formula, system, theory, remark, result
amorphous GaZnO_x (Ga/Zn = 1/1), "Zn atom (bonded to 5 O; 3.32 Å from the defect) at interstitial H (charge -1; as a hydroxyl; nearest metals Zn at 2.5 Å, Zn at 2.6 Å, Zn at 3.0 Å, Ga at 3.0 Å and Zn at 3.2 Å)", DFT (r2SCAN), "not checked against measurements; a learned potential made the glass; metals trap two of the electrons; without the cell's charged background, about 0.2 eV higher per unit of positive charge; with the core hole its sign may differ", initial-state Zn 1s core-level binding energy shift relative to the Zn average in the defect-free film -0.42 eV; initial-state ΔBE(Zn 1s) vs. the same atom without the defect 0.04 eV
homogeneous gas reaction Nb(CH3)3Cl2 + CH3 → Nb(CH3)3Cl + CH3Cl (abstraction route), -, ωB97X-D3(BJ), -, activation entropy at 298 K and 1 bar relative to the separated reactants on the doublet surface -126.0 J/(mol K); ZPE correction to the doublet barrier height measured from the isolated reactants 11.2 kJ/mol
gaseous CoBr2, name: cobalt dibromide, G0W0@ωB97X-D3(BJ)//ωB97X-D3(BJ), not checked against measurements, "binding energy of occupied level 13 counted down from the HOMO, degenerate levels counted once 15.5 eV; binding energy of occupied level 14 counted down from the HOMO, degenerate levels counted once 24.0 eV; binding energy of occupied level 15 counted down from the HOMO, degenerate levels counted once 24.3 eV"
third transition state in the aqueous cleavage of the In-O bond of In(OH)2(H2O)-OSi(OH)3 (a cluster model of a silicate of In) by H2O2 (keeping its O-O bond), "3 further explicit waters, etchant at 1 mol/L, a path on which the metal first binds the new group; at this point: 2 H transfers", B3LYP-D4/C-PCM, -, In-O bond distance (bond to the leaving group) 2.200 Å; magnitude of the imaginary frequency ν‡ 659 cm-1